Formula; Symmetry; Case; Method; Result
InAl4N2P3; #8; -; DFT (r2SCAN); average volume per atom 17 A^3/atom
V2CrS6; #12; two-dimensional crystal, 1 layer; HSE06+D3(BJ); theoretical band gap 0.0 eV